First-principles data

ordered AlP₀.₅Sb₀.₅ (P4̄m2), +1% biaxial strain in the (110) plane by DFT (r2SCAN) → volume per atom 25 Å3/atom
Au₂SnSSe₂ (Cmc2₁) by PET-MAD-S 1.6 (machine-learned potential) (remark: doubtful: it relaxed to a cell whose proportions differ from the given one's by over 8%) → volume per atom 30 Å3/atom
RbLiZnS₂ (C2/c) by PET-MAD-S 1.6 (machine-learned potential) → volume per atom 22 Å3/atom
Ba₂IrZnO₆ (Fm3̄m), -2% biaxial strain in the (001) plane by DFT (PBEsol) (remark: not the ground state) → volume per atom 13 Å3/atom
ordered Ga₀.₇₅Al₀.₂₅As₀.₅Sb₀.₅ (P3m1), -3% biaxial strain in the (11-20) plane by PET-MAD-S 1.6 (machine-learned potential) → volume per atom 25 Å3/atom
Y₃LuSb₂Te₂ (Cm) by HISS → volume per atom 29 Å3/atom
CoNi₅ (P4/mmm) by MEAM (force field) → volume per atom 11 Å3/atom
ordered Sc₀.₇₅Ga₀.₂₅N (C2/m) by DFT (r2SCAN) → volume per atom 11 Å3/atom